Computed values

| crystal | space group | system | method | remark | surface formation energy [J/m²] |
|---|---|---|---|---|---|
| orthorhombic Mo1 Ta3(100) | Pmma | 6.9 Å film | DFT (r2SCAN) | - | 2.77 |
| tetragonal Co1 Ni2 Ta1(100) | I-4m2 | 3.6 Å film | DFT (r2SCAN) | - | 2.95 |
| monoclinic ordered Ga$_{2}$Se$_{1.5}$Te$_{1.5}$(010) | Cm | 8.1 Å film | r2SCAN+rVV10 | doubtful: it includes the strain energy of another functional's geometry | 0.44 |
| Y3NiIn5 | P-62m | (10-10) surface, 12.8 Å film | PET-OMat-S (machine-learned potential) | - | 0.85 |